single water molecule incorporated molecularly or as two hydroxyl groups in melt-quenched amorphous InGaZnO₄ (3 K/ps), at a site beside a void where it rests at charge 0 as two hydroxyls, with O bonded to Zn at 1.94 Å, Zn at 2.10 Å, In at 2.24 Å, and O bonded to Zn at 2.13 Å, In at 2.23 Å, In at 2.26 Å by HSE06 (relaxed in HSE06) (remark: a learned potential made the glass; not checked against measurements, and a related check on crystals missed; one site in one model) => energy of the hydroxyl pair with respect to the undissociated molecule -0.56 eV
one added water molecule (whole or as two hydroxyls) in amorphous In-Zn oxide (In:Zn = 1:2), mean over sites next to voids by HSE06 (relaxed in HSE06) (remark: a learned potential made the glass; not checked against measurements, and a related check on crystals missed) => energy of the hydroxyl pair with respect to the undissociated molecule -0.67 eV